Relaxed structures from a DFT study of these cases:
- a 2-atom Zn cluster on TiN(111), with a full layer of O in the places of the next N
- a single Zn adatom on TiN(111), with a full layer of O in the places of the next N
- a 3-atom Zn cluster on TiN(111), with a full layer of O in the places of the next N
- a 4-atom Zn cluster on TiN(111), with a full layer of O in the places of the next N
- a 5-atom Zn cluster on TiN(111), with a full layer of O in the places of the next N
- a 6-atom Zn cluster on TiN(111), with a full layer of O in the places of the next N

They can include metastable forms and reference structures, such as a clean host or a free molecule. Learned potentials proposed many of the starting structures, and made any amorphous part.

A slab (N36O24Ti48Zn5), relaxed in r2SCAN+rVV10 with the first 48 atoms held:
113
Lattice="10.3475 0 0 -5.1737 8.9612 0 0 0 27.7" pbc="T T F"
O 1.725 0 2
O 6.898 0 2
O -0.862 1.494 2
O 4.311 1.494 2
O 1.725 2.987 2
O 6.898 2.987 2
O -0.862 4.481 2
O 4.311 4.481 2
O -3.449 5.974 2
O 1.725 5.974 2
O -0.862 7.468 2
O 4.311 7.468 2
Ti 3.449 0 2.95
Ti 8.623 0 2.95
Ti 0.862 1.494 2.95
Ti 6.036 1.494 2.95
Ti -1.725 2.987 2.95
Ti 3.449 2.987 2.95
Ti 0.862 4.481 2.95
Ti 6.036 4.481 2.95
Ti -1.725 5.974 2.95
Ti 3.449 5.974 2.95
Ti -4.312 7.468 2.95
Ti 0.862 7.468 2.95
N 0 0 4.17
N 5.174 0 4.17
N 2.587 1.494 4.17
N 7.761 1.494 4.17
N 0 2.987 4.17
N 5.174 2.987 4.17
N -2.587 4.481 4.17
N 2.587 4.481 4.17
N 0 5.974 4.17
N 5.174 5.974 4.17
N -2.587 7.468 4.17
N 2.587 7.468 4.17
Ti 1.725 0 5.389
Ti 6.898 0 5.389
Ti -0.862 1.494 5.389
Ti 4.311 1.494 5.389
Ti 1.725 2.987 5.389
Ti 6.898 2.987 5.389
Ti -0.862 4.481 5.389
Ti 4.311 4.481 5.389
Ti -3.449 5.974 5.389
Ti 1.725 5.974 5.389
Ti -0.862 7.468 5.389
Ti 4.311 7.468 5.389
N 3.449 0.001 6.608
N 8.622 0 6.613
N 0.861 1.494 6.609
N 6.038 1.492 6.614
N 3.45 2.986 6.608
N 8.622 2.984 6.613
N 0.86 4.48 6.608
N 6.038 4.475 6.612
N -1.725 5.972 6.609
N 3.447 5.975 6.608
N -4.313 7.469 6.607
N 0.861 7.469 6.61
Ti 0.002 0.001 7.833
Ti 2.585 1.491 7.831
Ti 7.758 1.493 7.84
Ti -0.001 2.987 7.822
Ti 5.17 2.979 7.832
Ti -2.582 4.478 7.832
Ti 2.585 4.479 7.818
Ti 0 5.973 7.832
Ti 5.173 5.971 7.807
Ti -2.588 7.467 7.818
Ti 2.583 7.465 7.833
Ti -0.004 8.96 7.821
N 1.717 0 9.045
N 1.726 5.978 9.045
N 6.895 0.003 9.075
N 4.321 1.492 9.062
N 9.481 1.496 9.075
N 1.725 2.985 9.056
N 6.902 2.978 9.073
N -0.868 4.47 9.062
N 4.313 4.479 9.052
N 6.895 5.97 9.052
N -0.863 7.465 9.056
N 4.307 7.472 9.054
Ti 3.425 0.014 10.219
Ti 0.858 4.507 10.22
Ti 3.44 5.98 10.24
Ti -4.316 7.475 10.24
Ti 0.868 1.477 10.273
Ti 6.035 1.496 10.31
Ti 3.451 2.969 10.278
Ti 8.619 2.987 10.308
Ti 6.046 4.461 10.276
Ti -1.712 5.961 10.278
Ti 0.871 7.454 10.273
Ti 3.45 8.959 10.331
O 2.578 1.503 11.263
O 7.763 1.485 11.26
O 0.042 2.996 11.347
O 5.16 2.997 11.254
O -2.593 4.496 11.254
O 2.605 4.479 11.283
O -0.008 5.984 11.262
O 5.176 5.966 11.274
O -2.598 7.449 11.283
O 2.589 7.46 11.251
O -0.032 8.928 11.347
O 5.175 8.951 11.252
Zn 0.999 3.375 13.159
Zn -0.836 8.293 13.161
Zn 5.166 5.989 13.42
Zn 3.059 4.723 13.477
Zn -3.038 7.191 13.472

A slab (N36O24Ti48Zn5), relaxed in r2SCAN+rVV10 with the first 48 atoms held:
113
Lattice="10.3475 0 0 -5.1737 8.9612 0 0 0 27.7" pbc="T T F"
O 1.725 0 2
O 6.898 0 2
O -0.862 1.494 2
O 4.311 1.494 2
O 1.725 2.987 2
O 6.898 2.987 2
O -0.862 4.481 2
O 4.311 4.481 2
O -3.449 5.974 2
O 1.725 5.974 2
O -0.862 7.468 2
O 4.311 7.468 2
Ti 3.449 0 2.95
Ti 8.623 0 2.95
Ti 0.862 1.494 2.95
Ti 6.036 1.494 2.95
Ti -1.725 2.987 2.95
Ti 3.449 2.987 2.95
Ti 0.862 4.481 2.95
Ti 6.036 4.481 2.95
Ti -1.725 5.974 2.95
Ti 3.449 5.974 2.95
Ti -4.312 7.468 2.95
Ti 0.862 7.468 2.95
N 0 0 4.17
N 5.174 0 4.17
N 2.587 1.494 4.17
N 7.761 1.494 4.17
N 0 2.987 4.17
N 5.174 2.987 4.17
N -2.587 4.481 4.17
N 2.587 4.481 4.17
N 0 5.974 4.17
N 5.174 5.974 4.17
N -2.587 7.468 4.17
N 2.587 7.468 4.17
Ti 1.725 0 5.389
Ti 6.898 0 5.389
Ti -0.862 1.494 5.389
Ti 4.311 1.494 5.389
Ti 1.725 2.987 5.389
Ti 6.898 2.987 5.389
Ti -0.862 4.481 5.389
Ti 4.311 4.481 5.389
Ti -3.449 5.974 5.389
Ti 1.725 5.974 5.389
Ti -0.862 7.468 5.389
Ti 4.311 7.468 5.389
N 3.445 0.006 6.612
N 0.865 1.496 6.615
N 6.031 1.489 6.611
N -1.72 2.981 6.606
N 3.446 2.986 6.617
N 0.869 4.481 6.617
N 6.033 4.481 6.607
N -1.72 5.98 6.606
N 3.446 5.974 6.617
N 0.865 7.465 6.615
N 6.032 7.471 6.611
N 3.445 8.955 6.612
Ti 10.339 0.008 7.845
Ti 7.76 1.49 7.821
Ti -0.005 2.994 7.836
Ti 5.175 2.996 7.827
Ti -2.576 4.481 7.806
Ti -0.005 5.967 7.837
Ti 5.175 5.964 7.827
Ti -2.587 7.47 7.822
Ti -0.009 8.953 7.845
Ti 2.587 1.494 7.865
Ti 2.596 4.481 7.868
Ti 2.587 7.465 7.866
N 6.89 2.979 9.025
N -0.845 4.48 9.043
N 6.89 5.981 9.025
N 1.734 0.006 9.064
N 4.295 1.494 9.075
N 9.487 1.484 9.065
N 1.733 2.985 9.087
N 4.297 4.48 9.081
N 1.732 5.976 9.087
N -0.86 7.477 9.064
N 4.295 7.467 9.075
N 1.734 8.955 9.064
Ti 6.004 1.435 10.214
Ti 8.614 2.991 10.156
Ti 6.025 4.481 10.181
Ti -1.733 5.97 10.154
Ti -4.343 7.525 10.212
Ti 8.618 0.006 10.319
Ti 0.881 1.475 10.289
Ti 3.451 2.981 10.334
Ti 0.91 4.481 10.258
Ti 3.452 5.979 10.332
Ti 0.882 7.485 10.289
Ti -1.73 8.953 10.319
O 10.339 0.009 11.274
O 2.588 1.484 11.279
O 7.712 1.57 11.345
O 2.6 4.48 11.287
O 7.752 4.48 11.298
O -2.635 7.391 11.346
O 2.587 7.477 11.28
O -0.009 8.951 11.274
O -0.038 2.974 11.365
O 5.28 2.977 11.36
O -0.038 5.987 11.365
O 5.281 5.984 11.361
Zn 6.784 2.807 12.7
Zn 6.786 6.154 12.699
Zn -0.749 3.193 13.123
Zn -0.752 5.769 13.123
Zn -2.566 4.479 14.082

A slab (N36O24Ti48Zn5), relaxed in r2SCAN+rVV10 with the first 48 atoms held:
113
Lattice="10.3475 0 0 -5.1737 8.9612 0 0 0 27.7" pbc="T T F"
O 1.725 0 2
O 6.898 0 2
O -0.862 1.494 2
O 4.311 1.494 2
O 1.725 2.987 2
O 6.898 2.987 2
O -0.862 4.481 2
O 4.311 4.481 2
O -3.449 5.974 2
O 1.725 5.974 2
O -0.862 7.468 2
O 4.311 7.468 2
Ti 3.449 0 2.95
Ti 8.623 0 2.95
Ti 0.862 1.494 2.95
Ti 6.036 1.494 2.95
Ti -1.725 2.987 2.95
Ti 3.449 2.987 2.95
Ti 0.862 4.481 2.95
Ti 6.036 4.481 2.95
Ti -1.725 5.974 2.95
Ti 3.449 5.974 2.95
Ti -4.312 7.468 2.95
Ti 0.862 7.468 2.95
N 0 0 4.17
N 5.174 0 4.17
N 2.587 1.494 4.17
N 7.761 1.494 4.17
N 0 2.987 4.17
N 5.174 2.987 4.17
N -2.587 4.481 4.17
N 2.587 4.481 4.17
N 0 5.974 4.17
N 5.174 5.974 4.17
N -2.587 7.468 4.17
N 2.587 7.468 4.17
Ti 1.725 0 5.389
Ti 6.898 0 5.389
Ti -0.862 1.494 5.389
Ti 4.311 1.494 5.389
Ti 1.725 2.987 5.389
Ti 6.898 2.987 5.389
Ti -0.862 4.481 5.389
Ti 4.311 4.481 5.389
Ti -3.449 5.974 5.389
Ti 1.725 5.974 5.389
Ti -0.862 7.468 5.389
Ti 4.311 7.468 5.389
N 8.621 -0.001 6.62
N 0.857 1.491 6.606
N 6.043 1.497 6.614
N 3.454 2.991 6.606
N 8.618 2.99 6.618
N 0.861 4.482 6.61
N 6.038 4.482 6.619
N -1.728 5.971 6.614
N 3.449 5.98 6.618
N 0.867 7.469 6.614
N 6.029 7.463 6.614
N -1.72 8.953 6.605
Ti 0.004 0.005 7.84
Ti 5.183 0.009 7.827
Ti 2.591 1.485 7.807
Ti -0.003 2.983 7.823
Ti 5.167 2.986 7.839
Ti 2.592 4.48 7.822
Ti 0 5.974 7.835
Ti -2.599 7.464 7.827
Ti 7.765 1.494 7.867
Ti -2.584 4.487 7.865
Ti 5.17 5.97 7.867
Ti 2.58 7.468 7.866
N 4.336 1.501 9.031
N 1.716 3.003 9.02
N -0.857 7.459 9.049
N -3.468 8.944 9.03
N 9.469 1.496 9.074
N 6.901 2.985 9.095
N -0.873 4.475 9.071
N 4.318 4.497 9.073
N -3.445 5.973 9.081
N 1.735 5.981 9.071
N 4.313 7.464 9.095
N 1.724 8.957 9.081
Ti 3.431 0.03 10.119
Ti 0.866 1.501 10.151
Ti 3.441 2.989 10.151
Ti 0.825 4.546 10.229
Ti 6.07 1.464 10.281
Ti -1.717 2.985 10.33
Ti 6.059 4.499 10.301
Ti -1.731 5.967 10.299
Ti 3.45 5.968 10.33
Ti 6.046 7.425 10.28
Ti 0.873 7.472 10.301
Ti 3.424 8.953 10.299
O 2.581 1.505 11.279
O 7.771 1.494 11.287
O -2.574 4.484 11.277
O -0.009 5.991 11.28
O 5.169 5.965 11.286
O 2.578 7.458 11.277
O 0.032 0.019 11.374
O 0.102 2.988 11.354
O 5.143 2.97 11.374
O 2.536 4.393 11.354
O -2.519 7.529 11.354
O -0.086 8.933 11.354
Zn 1.666 3.089 12.698
Zn -1.44 8.467 12.83
Zn 0.767 0.483 13.049
Zn 4.374 2.565 13.049
Zn 2.707 1.287 14.067

A slab (N36O24Ti48Zn5), relaxed in RPBE with the first 48 atoms held:
113
Lattice="10.3475 0 0 -5.1737 8.9612 0 0 0 27.7" pbc="T T F"
O 1.725 0 2
O 6.898 0 2
O -0.862 1.494 2
O 4.311 1.494 2
O 1.725 2.987 2
O 6.898 2.987 2
O -0.862 4.481 2
O 4.311 4.481 2
O -3.449 5.974 2
O 1.725 5.974 2
O -0.862 7.468 2
O 4.311 7.468 2
Ti 3.449 0 2.95
Ti 8.623 0 2.95
Ti 0.862 1.494 2.95
Ti 6.036 1.494 2.95
Ti -1.725 2.987 2.95
Ti 3.449 2.987 2.95
Ti 0.862 4.481 2.95
Ti 6.036 4.481 2.95
Ti -1.725 5.974 2.95
Ti 3.449 5.974 2.95
Ti -4.312 7.468 2.95
Ti 0.862 7.468 2.95
N 0 0 4.17
N 5.174 0 4.17
N 2.587 1.494 4.17
N 7.761 1.494 4.17
N 0 2.987 4.17
N 5.174 2.987 4.17
N -2.587 4.481 4.17
N 2.587 4.481 4.17
N 0 5.974 4.17
N 5.174 5.974 4.17
N -2.587 7.468 4.17
N 2.587 7.468 4.17
Ti 1.725 0 5.389
Ti 6.898 0 5.389
Ti -0.862 1.494 5.389
Ti 4.311 1.494 5.389
Ti 1.725 2.987 5.389
Ti 6.898 2.987 5.389
Ti -0.862 4.481 5.389
Ti 4.311 4.481 5.389
Ti -3.449 5.974 5.389
Ti 1.725 5.974 5.389
Ti -0.862 7.468 5.389
Ti 4.311 7.468 5.389
N 3.448 0.002 6.641
N 8.623 0.001 6.645
N 0.861 1.495 6.641
N 6.037 1.494 6.645
N -1.725 2.986 6.645
N 3.45 2.987 6.641
N 0.862 4.482 6.641
N 6.038 4.477 6.644
N -1.724 5.973 6.641
N 3.449 5.976 6.64
N -4.312 7.469 6.64
N 0.862 7.469 6.641
Ti 0.002 0.003 7.887
Ti 5.172 -0.001 7.875
Ti 2.585 1.496 7.887
Ti 7.76 1.496 7.89
Ti 0.002 2.989 7.875
Ti 5.172 2.985 7.889
Ti -2.584 4.481 7.888
Ti 2.588 4.48 7.876
Ti -0.001 5.978 7.886
Ti 5.175 5.974 7.866
Ti -2.586 7.467 7.876
Ti 2.584 7.468 7.887
N 1.718 0.003 9.121
N 6.897 0.003 9.146
N -0.863 1.497 9.146
N 4.319 1.495 9.134
N 1.727 2.984 9.133
N 6.901 2.983 9.143
N -0.867 4.475 9.133
N 4.315 4.48 9.131
N 1.726 5.981 9.12
N 6.897 5.971 9.131
N -0.861 7.465 9.133
N 4.309 7.473 9.128
Ti 3.431 0.009 10.315
Ti 0.865 4.501 10.312
Ti 3.445 5.977 10.336
Ti -4.311 7.474 10.336
Ti 0.869 1.485 10.374
Ti 6.037 1.501 10.392
Ti 3.45 2.976 10.377
Ti 8.616 2.989 10.391
Ti 6.045 4.466 10.373
Ti -1.714 5.968 10.375
Ti 0.867 7.457 10.372
Ti 3.451 8.958 10.416
O 2.585 1.496 11.385
O 7.764 1.488 11.38
O 5.166 2.989 11.382
O -2.583 4.489 11.382
O 2.601 4.485 11.411
O -0.001 5.976 11.386
O 5.174 5.974 11.422
O -2.596 7.457 11.411
O 2.594 7.463 11.376
O 5.174 8.953 11.376
O 0.023 3.006 11.466
O -0.026 8.948 11.467
Zn 0.729 3.618 13.438
Zn -0.885 8.596 13.445
Zn 5.088 6.116 13.674
Zn 2.913 4.883 13.785
Zn -3.09 7.359 13.782

A slab (N36O24Ti48Zn5), relaxed in PBEsol with the first 48 atoms held:
113
Lattice="10.3475 0 0 -5.1737 8.9612 0 0 0 27.7" pbc="T T F"
O 1.725 0 2
O 6.898 0 2
O -0.862 1.494 2
O 4.311 1.494 2
O 1.725 2.987 2
O 6.898 2.987 2
O -0.862 4.481 2
O 4.311 4.481 2
O -3.449 5.974 2
O 1.725 5.974 2
O -0.862 7.468 2
O 4.311 7.468 2
Ti 3.449 0 2.95
Ti 8.623 0 2.95
Ti 0.862 1.494 2.95
Ti 6.036 1.494 2.95
Ti -1.725 2.987 2.95
Ti 3.449 2.987 2.95
Ti 0.862 4.481 2.95
Ti 6.036 4.481 2.95
Ti -1.725 5.974 2.95
Ti 3.449 5.974 2.95
Ti -4.312 7.468 2.95
Ti 0.862 7.468 2.95
N 0 0 4.17
N 5.174 0 4.17
N 2.587 1.494 4.17
N 7.761 1.494 4.17
N 0 2.987 4.17
N 5.174 2.987 4.17
N -2.587 4.481 4.17
N 2.587 4.481 4.17
N 0 5.974 4.17
N 5.174 5.974 4.17
N -2.587 7.468 4.17
N 2.587 7.468 4.17
Ti 1.725 0 5.389
Ti 6.898 0 5.389
Ti -0.862 1.494 5.389
Ti 4.311 1.494 5.389
Ti 1.725 2.987 5.389
Ti 6.898 2.987 5.389
Ti -0.862 4.481 5.389
Ti 4.311 4.481 5.389
Ti -3.449 5.974 5.389
Ti 1.725 5.974 5.389
Ti -0.862 7.468 5.389
Ti 4.311 7.468 5.389
N 3.449 0.002 6.595
N 8.623 0.001 6.599
N 0.862 1.495 6.597
N 6.038 1.493 6.6
N -1.724 2.985 6.6
N 3.45 2.986 6.596
N 0.861 4.482 6.595
N 6.039 4.476 6.598
N -1.724 5.973 6.596
N 3.448 5.976 6.595
N -4.312 7.47 6.595
N 0.862 7.469 6.597
Ti 0.002 0.003 7.812
Ti 5.171 0.001 7.803
Ti 2.586 1.493 7.811
Ti 7.76 1.495 7.817
Ti 0.001 2.99 7.804
Ti 5.172 2.982 7.811
Ti -2.581 4.48 7.811
Ti 2.587 4.481 7.8
Ti 0.001 5.975 7.812
Ti 5.175 5.973 7.788
Ti -2.587 7.468 7.8
Ti 2.584 7.468 7.812
N 1.718 0.002 9.014
N 6.897 0.005 9.042
N -0.865 1.498 9.042
N 4.322 1.493 9.029
N 1.726 2.987 9.026
N 6.904 2.978 9.039
N -0.866 4.472 9.029
N 4.316 4.481 9.02
N 1.727 5.981 9.014
N 6.896 5.972 9.02
N -0.862 7.467 9.026
N 4.308 7.474 9.022
Ti 3.426 0.016 10.181
Ti 0.87 1.481 10.232
Ti 3.454 2.971 10.232
Ti 0.861 4.509 10.181
Ti 6.048 4.463 10.231
Ti -1.712 5.962 10.232
Ti 3.443 5.984 10.199
Ti -4.316 7.479 10.199
Ti 0.872 7.456 10.233
Ti 8.624 0.001 10.283
Ti 6.038 1.499 10.264
Ti 8.619 2.989 10.263
O 2.581 1.506 11.223
O 7.764 1.489 11.216
O 5.164 2.998 11.213
O -2.591 4.495 11.213
O 2.609 4.482 11.247
O -0.006 5.985 11.223
O 5.178 5.968 11.24
O -2.598 7.45 11.247
O 2.593 7.463 11.208
O 5.176 8.954 11.209
O 0.041 2.999 11.308
O -0.029 8.933 11.308
Zn 1.003 3.422 13.11
Zn -0.879 8.319 13.112
Zn 3.09 4.695 13.43
Zn 5.194 5.941 13.373
Zn -3.022 7.14 13.427

A slab (N36O24Ti48Zn5), relaxed in RPBE with the first 48 atoms held:
113
Lattice="10.3475 0 0 -5.1737 8.9612 0 0 0 27.7" pbc="T T F"
O 1.725 0 2
O 6.898 0 2
O -0.862 1.494 2
O 4.311 1.494 2
O 1.725 2.987 2
O 6.898 2.987 2
O -0.862 4.481 2
O 4.311 4.481 2
O -3.449 5.974 2
O 1.725 5.974 2
O -0.862 7.468 2
O 4.311 7.468 2
Ti 3.449 0 2.95
Ti 8.623 0 2.95
Ti 0.862 1.494 2.95
Ti 6.036 1.494 2.95
Ti -1.725 2.987 2.95
Ti 3.449 2.987 2.95
Ti 0.862 4.481 2.95
Ti 6.036 4.481 2.95
Ti -1.725 5.974 2.95
Ti 3.449 5.974 2.95
Ti -4.312 7.468 2.95
Ti 0.862 7.468 2.95
N 0 0 4.17
N 5.174 0 4.17
N 2.587 1.494 4.17
N 7.761 1.494 4.17
N 0 2.987 4.17
N 5.174 2.987 4.17
N -2.587 4.481 4.17
N 2.587 4.481 4.17
N 0 5.974 4.17
N 5.174 5.974 4.17
N -2.587 7.468 4.17
N 2.587 7.468 4.17
Ti 1.725 0 5.389
Ti 6.898 0 5.389
Ti -0.862 1.494 5.389
Ti 4.311 1.494 5.389
Ti 1.725 2.987 5.389
Ti 6.898 2.987 5.389
Ti -0.862 4.481 5.389
Ti 4.311 4.481 5.389
Ti -3.449 5.974 5.389
Ti 1.725 5.974 5.389
Ti -0.862 7.468 5.389
Ti 4.311 7.468 5.389
N 3.446 0.005 6.645
N 0.864 1.496 6.647
N 6.032 1.49 6.644
N -1.72 2.983 6.64
N 3.447 2.987 6.648
N 0.868 4.481 6.649
N 6.034 4.481 6.64
N -1.72 5.979 6.64
N 3.447 5.974 6.648
N 0.864 7.465 6.647
N 6.032 7.471 6.644
N 3.446 8.956 6.645
Ti 10.341 0.008 7.898
Ti 2.586 1.497 7.916
Ti 7.76 1.492 7.876
Ti -0.005 2.995 7.892
Ti 5.175 2.995 7.88
Ti -2.577 4.481 7.867
Ti 2.595 4.481 7.918
Ti -0.005 5.967 7.892
Ti 5.175 5.967 7.88
Ti -2.588 7.47 7.877
Ti 2.586 7.465 7.916
Ti -0.007 8.954 7.898
N 1.734 0.008 9.136
N 4.295 1.494 9.146
N 9.485 1.487 9.139
N 6.893 2.981 9.102
N -0.85 4.481 9.121
N 6.893 5.98 9.102
N -0.862 7.475 9.139
N 4.295 7.468 9.146
N 1.734 8.953 9.136
N 1.734 2.986 9.159
N 4.302 4.481 9.154
N 1.734 5.975 9.159
Ti 6.01 1.446 10.303
Ti 8.616 2.991 10.273
Ti 0.903 4.481 10.35
Ti 6.034 4.481 10.29
Ti -1.731 5.97 10.273
Ti -4.338 7.515 10.303
Ti 8.62 0.004 10.41
Ti 0.876 1.478 10.38
Ti 3.449 2.982 10.423
Ti 3.449 5.98 10.423
Ti 0.876 7.484 10.38
Ti -1.728 8.958 10.41
O 10.339 0.008 11.393
O 2.588 1.487 11.402
O 2.601 4.481 11.408
O 7.747 4.481 11.422
O 2.588 7.475 11.402
O -0.008 8.954 11.393
O 7.714 1.556 11.468
O -0.029 2.974 11.492
O 5.268 2.975 11.482
O -0.029 5.987 11.492
O 5.268 5.986 11.482
O -2.634 7.405 11.468
Zn 6.758 2.761 12.935
Zn 6.759 6.2 12.935
Zn -0.626 3.14 13.383
Zn -0.628 5.822 13.382
Zn -2.548 4.48 14.365

A slab (N36O24Ti48Zn5), relaxed in PBEsol with the first 48 atoms held:
113
Lattice="10.3475 0 0 -5.1737 8.9612 0 0 0 27.7" pbc="T T F"
O 1.725 0 2
O 6.898 0 2
O -0.862 1.494 2
O 4.311 1.494 2
O 1.725 2.987 2
O 6.898 2.987 2
O -0.862 4.481 2
O 4.311 4.481 2
O -3.449 5.974 2
O 1.725 5.974 2
O -0.862 7.468 2
O 4.311 7.468 2
Ti 3.449 0 2.95
Ti 8.623 0 2.95
Ti 0.862 1.494 2.95
Ti 6.036 1.494 2.95
Ti -1.725 2.987 2.95
Ti 3.449 2.987 2.95
Ti 0.862 4.481 2.95
Ti 6.036 4.481 2.95
Ti -1.725 5.974 2.95
Ti 3.449 5.974 2.95
Ti -4.312 7.468 2.95
Ti 0.862 7.468 2.95
N 0 0 4.17
N 5.174 0 4.17
N 2.587 1.494 4.17
N 7.761 1.494 4.17
N 0 2.987 4.17
N 5.174 2.987 4.17
N -2.587 4.481 4.17
N 2.587 4.481 4.17
N 0 5.974 4.17
N 5.174 5.974 4.17
N -2.587 7.468 4.17
N 2.587 7.468 4.17
Ti 1.725 0 5.389
Ti 6.898 0 5.389
Ti -0.862 1.494 5.389
Ti 4.311 1.494 5.389
Ti 1.725 2.987 5.389
Ti 6.898 2.987 5.389
Ti -0.862 4.481 5.389
Ti 4.311 4.481 5.389
Ti -3.449 5.974 5.389
Ti 1.725 5.974 5.389
Ti -0.862 7.468 5.389
Ti 4.311 7.468 5.389
N 3.445 0.006 6.601
N 0.865 1.497 6.602
N 6.032 1.491 6.6
N -1.719 2.982 6.596
N 3.447 2.987 6.604
N 0.87 4.481 6.606
N 6.034 4.481 6.598
N -1.72 5.979 6.596
N 3.447 5.975 6.604
N 0.865 7.465 6.602
N 6.032 7.471 6.599
N 3.445 8.956 6.601
Ti 10.34 0.01 7.823
Ti 2.586 1.498 7.842
Ti 7.759 1.492 7.806
Ti -0.002 2.993 7.82
Ti 5.173 2.994 7.812
Ti -2.576 4.48 7.793
Ti 2.599 4.481 7.846
Ti -0.002 5.969 7.82
Ti 5.173 5.968 7.811
Ti -2.589 7.471 7.806
Ti 2.586 7.464 7.842
Ti -0.007 8.951 7.823
N 1.733 0.01 9.031
N 4.294 1.491 9.041
N 9.487 1.485 9.033
N 6.891 2.98 8.996
N -0.844 4.481 9.015
N 4.299 4.481 9.048
N 6.891 5.982 8.996
N -0.86 7.477 9.033
N 4.294 7.471 9.042
N 1.733 8.952 9.031
N 1.734 2.987 9.057
N 1.735 5.974 9.057
Ti 8.614 2.99 10.12
Ti 6.028 4.481 10.143
Ti -1.733 5.972 10.12
Ti 6.005 1.439 10.172
Ti 0.881 1.473 10.248
Ti 0.909 4.481 10.223
Ti -4.342 7.522 10.172
Ti 0.881 7.488 10.248
Ti 8.621 0.003 10.273
Ti 3.449 2.983 10.286
Ti 3.45 5.979 10.286
Ti -1.726 8.959 10.273
O 10.34 0.007 11.23
O 2.589 1.485 11.235
O 2.599 4.481 11.244
O 2.589 7.476 11.235
O -0.007 8.955 11.23
O 7.714 1.563 11.303
O -0.037 2.972 11.327
O 5.278 2.977 11.32
O 7.753 4.481 11.263
O -0.037 5.99 11.327
O 5.278 5.985 11.32
O -2.633 7.399 11.303
Zn 6.788 2.805 12.653
Zn 6.789 6.157 12.653
Zn -0.78 3.205 13.08
Zn -0.781 5.758 13.08
Zn 7.748 4.48 14.054

A slab (N36O24Ti48Zn6), relaxed in r2SCAN+rVV10 with the first 48 atoms held:
114
Lattice="10.3475 0 0 -5.1737 8.9612 0 0 0 27.7" pbc="T T F"
O 1.725 0 2
O 6.898 0 2
O -0.862 1.494 2
O 4.311 1.494 2
O 1.725 2.987 2
O 6.898 2.987 2
O -0.862 4.481 2
O 4.311 4.481 2
O -3.449 5.974 2
O 1.725 5.974 2
O -0.862 7.468 2
O 4.311 7.468 2
Ti 3.449 0 2.95
Ti 8.623 0 2.95
Ti 0.862 1.494 2.95
Ti 6.036 1.494 2.95
Ti -1.725 2.987 2.95
Ti 3.449 2.987 2.95
Ti 0.862 4.481 2.95
Ti 6.036 4.481 2.95
Ti -1.725 5.974 2.95
Ti 3.449 5.974 2.95
Ti -4.312 7.468 2.95
Ti 0.862 7.468 2.95
N 0 0 4.17
N 5.174 0 4.17
N 2.587 1.494 4.17
N 7.761 1.494 4.17
N 0 2.987 4.17
N 5.174 2.987 4.17
N -2.587 4.481 4.17
N 2.587 4.481 4.17
N 0 5.974 4.17
N 5.174 5.974 4.17
N -2.587 7.468 4.17
N 2.587 7.468 4.17
Ti 1.725 0 5.389
Ti 6.898 0 5.389
Ti -0.862 1.494 5.389
Ti 4.311 1.494 5.389
Ti 1.725 2.987 5.389
Ti 6.898 2.987 5.389
Ti -0.862 4.481 5.389
Ti 4.311 4.481 5.389
Ti -3.449 5.974 5.389
Ti 1.725 5.974 5.389
Ti -0.862 7.468 5.389
Ti 4.311 7.468 5.389
N 3.449 0 6.607
N 0.862 1.494 6.607
N 6.038 1.494 6.61
N -1.724 2.989 6.612
N 3.449 2.988 6.607
N 0.861 4.483 6.61
N 6.037 4.479 6.612
N -1.727 5.974 6.612
N 3.447 5.974 6.612
N 0.864 7.47 6.612
N 6.035 7.466 6.61
N 3.45 8.959 6.612
Ti 0.005 0 7.825
Ti 5.171 0.004 7.826
Ti 2.587 1.494 7.827
Ti 7.763 1.494 7.827
Ti 0.005 2.987 7.825
Ti 5.171 2.984 7.825
Ti -2.587 4.481 7.84
Ti 2.585 4.476 7.825
Ti -0.001 5.976 7.827
Ti 5.173 5.973 7.827
Ti -2.589 7.472 7.826
Ti 2.587 7.468 7.84
N 4.319 1.494 9.051
N 9.478 1.494 9.063
N 1.721 2.995 9.051
N 6.898 2.991 9.064
N -0.865 4.479 9.064
N 4.315 4.487 9.063
N -3.445 5.973 9.064
N 1.728 5.976 9.064
N -0.858 7.462 9.063
N 4.309 7.471 9.064
N -3.453 8.955 9.05
N 1.724 8.958 9.064
Ti 3.44 0.018 10.229
Ti 0.883 1.495 10.229
Ti 3.44 2.972 10.23
Ti 8.616 0.003 10.297
Ti 6.062 1.495 10.252
Ti 8.616 2.988 10.299
Ti 0.851 4.504 10.252
Ti 6.04 4.49 10.297
Ti -1.719 5.971 10.296
Ti 3.455 5.982 10.298
Ti 6.024 7.448 10.252
Ti 0.865 7.462 10.298
O 0.005 0.004 11.298
O 5.169 0.003 11.298
O 2.587 1.494 11.272
O 7.769 1.494 11.255
O 0.005 2.985 11.298
O 5.169 2.985 11.298
O -2.586 4.481 11.252
O 2.587 4.476 11.298
O -0.003 5.982 11.255
O 5.17 5.968 11.255
O -2.587 7.474 11.298
O 2.587 7.468 11.252
Zn 0.457 0.264 13.39
Zn 4.716 0.265 13.391
Zn 0.458 2.723 13.391
Zn 4.717 2.724 13.391
Zn 2.588 3.953 13.391
Zn -2.586 7.996 13.391
